Computed values

According to PBEsol, the band of the skeletal bend at CH bonded to two C and Co (the higher in wavenumber of 2 such; 2 modes per cell) at the reacting site after the step aniline → NHPh* + H* (aniline dissociates at a bond to H) on bare (0001)-oriented Co (in-plane cell area of 0.8 nm²) (remark: not checked against measurements; the product may have lower forms) has an infrared intensity per cell for polarization perpendicular to the surface of 0.9 km/mol.
At the r2SCAN level, Bi_La in hexagonal La₂O₃ (P3̄m1) (total magnetization (μB): 0 for q = +2, 1 for q = +1) (remark: one charge is never the lowest (negative U); one vibration describes it poorly; such barriers missed their lab check, and real ones can be far lower) shows a classical activation energy for electron capture at charge +2, from the CC diagram of 1.18 eV.
At the r2SCAN level, an In atom (bonded to 5 O; 3.07 Å from the defect) at an O vacancy with one H 2.8 Å away (charge -1; as H on metal; the missing O was bonded to 3 In; the metals nearest to the vacant site are In at 1.9 Å, In at 2.0 Å, In at 2.5 Å, In at 3.1 Å and In at 3.2 Å) in amorphous multicomponent oxide with In, Ga and Zn cations in a mole ratio of 4:2:3 (remark: not checked against measurements; a learned potential made the glass; metals trap two of the electrons, and in HSE06 such forms are almost never as stable as charge +1; without the cell's charged background, about 0.2 eV higher per unit of positive charge; with the core hole its sign may differ) shows an initial-state contribution to the In 1s binding energy shift from the average over In atoms in the defect-free film of -0.26 eV and an initial-state ΔBE(In 1s) vs. the same atom without the defect of 0.07 eV.
At the ωB97X-D3(BJ) level, an intermediate in the gas-phase exchange of ligands between TaH₂F₃ and BH₃ to give TaH₃F₂ and BH₂F (spin singlet, original and newly formed bonds coexisting) shows a ΔS(298 K, 1 bar) relative to separated reactants of -154.0 J/(mol K), a bond length d_Ta–B of the additional bond between the two reacting species of 2.30 Å, a Mayer bond order (MBO) of the additional Ta–B bond linking the reactants of 0.38, a bond length d_Ta–H of the additional bond between the two reacting species of 2.04 Å, a Mayer bond order (MBO) of the additional Ta–H bond linking the reactants of 0.32 and a Hirshfeld fragment charge (first reactant) of 0.01 e.
According to r²SCAN-D4/SMD//B3LYP-D4, the aqueous oxidation of the Si-Si bond of Si(OH)3-Si(SiH3)2GeH3 (a cluster model of SiGe) by H2O2 (3 further explicit waters, etchant at 1 mol/L, multistep oxidation) (remark: this method missed its lab check; in ωB97M-V/SMD it lies below a neighboring minimum, so is no barrier from that side) has a G(TS1) − G(separated reactants) for Si–O bond formation with H transfer at 25 °C of 55.6 kJ/mol.
At the optB86b-vdW on r²SCAN geometries level, Li migration by the vacancy mechanism in Ni2Al3 (P-3m1) (on Al's site, paired with a vacancy of Al, rich limits set by the pure elements or spontaneous vacancies, ignoring other compounds) (remark: the same calculation in r2SCAN missed its lab check; an upper bound; diffusion in real samples may be far faster) shows an activation energy of diffusion with equilibrium vacancies, Ni-rich of 2.57 eV and an activation energy of diffusion with equilibrium vacancies, Al-rich of 3.60 eV.
At the r²SCAN with HSE06 band edges level, Er_Sc in cubic Sc₂O₃ (Ia3̄) (on the 24d site with 6 O neighbours at a mean 2.12 Å, with chemical potentials relative to the elements of 0 eV for Er and 0 eV for Sc) (remark: the guest's 4f shell is frozen; not checked against measurements) shows an E_form at the VBM (q = 0) of 0.38 eV and a ΔH_f (E_F = E_VBM + E_g/2) of 0.38 eV.
According to PBEsol on HSE06 geometries, the Li_Ga–Zr_Ga center in beta-Ga₂O₃ (C2/m) (charge +1, spin 1, on the Ga site with 4 O at a mean 1.84 Å and the Ga site with 6 O at a mean 2.00 Å, about C1 symmetry, nucleus: Ga with 4 O at 1.81 to 1.89 Å, 3.54 Å from the atom with the most spin) (remark: the sign means little, as η is near 1) has a ⁶⁹Ga quadrupole coupling constant of -20.2 MHz.
According to rev-vdW-DF2, an ordered monolayer of the carboxylic acid C12H22O2 (R-COOH → RCOO* + H*, R = undec-10-enyl, H* on a surface anion) on clean wurtzite ZnO(101̄0) (areal density 3.98 nm⁻², 2-molecule supercell) (remark: this kind of calculation missed its lab check; such changes were mostly too negative) has a surface-dipole contribution to the work function change on coating (vacuum-level step, no band bending) of -0.21 eV.
According to r²SCAN on HSE06 geometries, the F_O–Zr_Al center in α-Al₂O₃ (R3̄c) (charge +1, spin 1/2, about C1 symmetry, nucleus: Zr with 5 O at 1.99 to 2.16 Å and 1 F at 2.12 Å, part of the defect and with the most spin) has an atomic spin population (Voronoi partitioning) of 0.669 electrons.
According to PBEsol, perovskite-phase PbTiO₃ (0% biaxially strained (110) layer, P1 symmetry, pseudocubic setting with a ≤ b, single domain, fixed cell at 0 K) (remark: the same calculation in r2SCAN+rVV10 missed its lab check; the cell is polar, so this may be a frozen ferroelectric's response) has an effective dielectric constant perpendicular to the film plane over a ±1 MV/cm field range of 92.1, a field-induced polarization perpendicular to the film at 1 MV/cm, for the stiffer field polarity of 7.21 μC cm⁻² and a dielectric energy storage density under 1 MV/cm perpendicular to the film for the stiffer field sign of 3.50 J/cm³.
According to PBEsol on rescaled r²SCAN geometries (VASP), He in an interstitial site at the intrinsic (111) stacking fault in Ag (Fm3̄m) (vs. its ground-state site in the bulk crystal) (remark: not checked against measurements) has a site energy at 0.0 Å from the fault center with 6 Ag neighbors of -0.052 eV.
According to ωB97X-D3(BJ), the gas-phase formation of WO₂(PH₂)Cl and HCl from WO₂Cl₂ and PH₃ by protonolysis has a r(W–P) for the bond formed in the first product of 2.44 Å, a Mayer bond order of the new W-P bond in the first product of 1.06, a Hirshfeld charge of W in the first product of 0.71 e, a H-Cl bond length in the second product (bond formed by the reaction) of 1.28 Å and a MBO of the newly formed H–Cl bond in product 2 of 0.99.
At the LAK on r²SCAN geometries level, an In atom (bonded to 6 O; 2.81 Å from the defect) at interstitial H (charge -1; as H on metal; nearest metals Zn at 1.7 Å, Zn at 2.0 Å, In at 2.0 Å, In at 2.8 Å and Zn at 3.3 Å) in a-In-Zn-O (cation ratio In:Zn = 1:2) (remark: such values missed their lab check, which had only other elements; a learned potential made the glass; it may ionize in a larger cell; usually not the lowest form at this charge) shows a ¹¹⁵In NMR quadrupolar coupling parameter C_Q of -99 MHz.
At the ωB97M-V//r²SCAN+rVV10 level, the reaction Sc(OiPr)2* + F* + iPrOH(g) → Sc(OiPr)3* + HF(g) at a top Sc atom (originally bonded to 5 F) on fivefold site of ScF₃(100) (surface area of 1.62 nm² per cell) (remark: not checked against measurements; a state may be metastable; includes a rearrangement of the surface) shows a reaction energy of the ligand's uptake of 0.73 eV.
According to transition-state theory on r²SCAN+rVV10, the reaction Al-O + NH3 → Al-NH2 + H-O of one molecule with one Al-O bond in non-crystalline Al₃O₃N (one representative 1.77 Å bond, attacked Al coordinated by 3 O and 1 N, leaving O by 3 Al at 112° and 114° to that bond) (remark: not checked against measurements; a learned potential made the glass; other bonds change too; includes the molecule's move from another atom, where it may react more easily; the attacked bond doesn't fully break; a higher saddle may lie on the way; no tunnelling or back reaction) has a pre-exponential factor including the ZPE term at 25 °C (log10 of the value in s⁻¹) of 13.8, a pre-exponential factor including the ZPE term at 400 °C (log10 of the value in s⁻¹) of 13.5 and a pre-exponential factor including the ZPE term at 900 °C (log10 of the value in s⁻¹) of 13.5.
At the optB88-vdW//rev-vdW-DF2 level, ZrI₄* + SiI₃* → ZrI₃* + SiI₄* on Si-terminated ZrSi₂(021), indexed in the c < a < b setting (remark: this method puts whole depositions too far uphill) shows a ΔE_rxn (species adsorbed separately) of 0.33 eV.
According to r²SCAN+rVV10, the reaction N2H4(g) + H* → N2H3* + H2(g) (exchange with a surface group; the molecule's H atom bonds to the surface group's H atom, and the rest of the molecule stays on the surface) at a surface Ga atom on otherwise bare GaN(112̄0) surface (in-plane supercell area of 1.14 nm²) (remark: its k-points omit Γ, so the gap may be too wide) has a calculated initial band gap E_g of the thin slab with its surface states of 2.66 eV, a calculated thin-slab E_g at the TS including surface states of 2.97 eV and a calculated band gap of the thin slab after the reaction step (surface states included, any gas-phase product removed) of 2.87 eV.
According to ωB97M-V/C-PCM//B3LYP-D4, the cleavage of the Ge–Si bond by HF in water for the Ge(SiH₃)(OH)₂-SiH₃ cluster model of SiGe (explicit solvation by 6 further H2O, 1 mol dm⁻³ etchant, by an associative mechanism) (remark: this method missed its lab check; the change with temperature is unreliable; ωB97M-V's barriers for Ge and SiGe are far above those from measured etch rates) has a log₁₀(k_TST/s⁻¹) per bond (80 °C, [etchant] = 1 M) of -10.8.
According to ωB97M-V/SMD//B3LYP-D4, aqueous HF₂⁻ etching of the Si–Si bond in Si(NH₂)₃-SiH₃, a cluster model of Si-rich nitride (explicit solvation by 3 further H2O, 1 mol dm⁻³ etchant, by an associative mechanism) (remark: this method missed its lab check) has an electronic complexation energy (reactant complex minus separated reactants) of -49.2 kJ/mol, a ΔE‡_el (separated reactants → TS1, Si-F bond formation) of -50.6 kJ/mol, a relative electronic energy of the first intermediate (adduct, separated reactants = 0) of -110.0 kJ/mol, an E_el(TS2, Si–F forming) − E_el(separated reactants) of -46.4 kJ/mol, an electronic energy of the addition intermediate Int2 relative to the separated-reactant asymptote of -85.0 kJ/mol and an electronic energy of the third transition state relative to the separated reactants (Si-Si breaks) of -54.0 kJ/mol.
According to r²SCAN with HSE06 band edges, La_Ba in rhombohedral BaTiO₃ (R3m) (each chemical potential set to the energy per atom of the pure element) (remark: not checked against measurements) has a ΔH_f (E_F = E_VBM + E_g/2) of -2.46 eV and an energetically most favorable charge state, Fermi level halfway between VBM and CBM of 1 e.
At the PBEsol on HSE06 geometries level, the C_N–Si_N center in beta-Si₃N₄ (charge -1, spin 1/2, on the N site with 3 Si at a mean 1.73 Å and the N site with 3 Si at a mean 1.73 Å, about C1 symmetry, nucleus: Si with 3 N at 1.74 to 1.79 Å and 1 C at 1.86 Å, 2.79 Å from the atom with the most spin) (remark: this charge is never the stable one; the isotropic part lacks core polarization) shows a Fermi-contact hyperfine coupling a for silicon-29 of -19.7 MHz and an anisotropic ²⁹Si hyperfine constant b (A∥ = a + 2b) of -5.07 MHz.
According to ωB97X-D3(BJ), the gas-phase ligand exchange RuOF4 + AlI3 → RuOF3I + AlFI2 has a length of the reacting Ru–F bond in the first reactant of 1.83 Å, a Mayer's bond order for the reacting ruthenium-fluorine bond in the first-listed reactant of 0.83, a Ru partial charge in the first reactant (Hirshfeld scheme) of 1.00 e, a reacting Al-I bond distance in reactant 2 of 2.43 Å, a Mayer bond order of the reacting Al-I bond in the second reactant of 1.29 and a Hirshfeld atomic charge q(Al) in the second reactant of 0.35 e.
At the r2SCAN level, substitutional Ru on a Si site at the C54 TiSi₂(001)/bcc Ta(110) coincidence interface (substituting on the most open Si site, one solute atom per 1.18 nm², matched at 6:15 surface cells, rotated by 10.7°, Ta strained by 1.6% and 0.2%, with a the shortest axis and c the longest) (remark: not checked against measurements; an idealized interface, with no sites tried inside the Ta) shows a bulk-to-segregation-site energy difference for the solute, substitutional in bulk TiSi₂ as reference (negative = exothermic segregation) of -1.01 eV.